DFT results

1. triclinic Ge4P15SbSi4Zn8 (P1), (1-11) face: r2SCAN surface energy γ 1.0 J/m2
2. BeHf6N4 (C2/m), (131) surface: r2SCAN surface energy γ 1.7 J/m2